First-principles data

With PBEsol, we obtain for Pb2NbTiAs2 (#99) a calculated E_g of 0.00 eV.

Calculations on InGa2BP4 (Imm2) with sX-LDA yield a calculated E_g of 0.76 eV.

With HSE06@PBE, we obtain for GaYN2 (#12) (on the lattice of YInN2) a calculated E_g of 1.51 eV.

With optB88-vdW, we obtain for VWMo2Se5Te3 (#6) (at 6 GPa) a calculated E_g of 0.00 eV.

Calculations on a two-dimensional crystal of BiCrS4 with HSE06 yield a calculated E_g of 0.00 eV.

Calculations on HfTi5Sn4 (P4/m) (+1.5% biaxial strain in the (001) plane, other dimensions held) with r2SCAN-L yield a calculated E_g of 0.00 eV.

With PBEsol, we obtain for Ga2MnSbO8 (#65) a calculated E_g of 0.00 eV.

Calculations on Al5Co2Ti (#139) with WC yield a calculated E_g of 0.00 eV.

Calculations on GeSe2 (C2/c) (on the lattice of SiSe2) with HSE06 yield a calculated E_g of 1.11 eV. In the lab, unstrained GeSe2 (amorphous) shows an optical gap of 2.2 eV (optical absorption).

With HSE06, we obtain for Sc6AsN5 (#157) (+1% biaxial strain in the (0001) plane, other dimensions held) a calculated E_g of 2.74 eV.

Calculations on Ga3BN3P (Cm) with HSE06 (remark: doubtful) yield a calculated E_g of 0.51 eV.

With GW (G0W0 from r2SCAN), we obtain for dolomite CaMgC2O6 (R-3) a calculated E_g of 8.69 eV.